Formula  Symmetry  Theory  Debye temperature (elastic) [K]
Li$_4$BaSb$_2$  No. 166  GGA-PBEsol  280.0
Nb$_2$Mo$_4$IrGa  No. 6  GGA-PBEsol  389.7
Pb$_6$STe$_5$  No. 164  DFT-LDA  201.7
CSi$_9$  No. 160  GGA-PBEsol  616.3